- Be$_4$N$_4$SrYb (I422): HSE magnetization M 0.00 μB/atom
- Ag3Au2Zn2 (R-3m), (10-14) surface: r²SCAN vacuum work function 4.59 eV
- B$_2$Be$_2$N$_5$P (C2), (20$\bar{1}$) surface: r²SCAN E$_{surf}$ 2.46 J/m^2
- Hf2GeO5 (P21/c): HSE formation energy per atom -3.00 eV atom⁻¹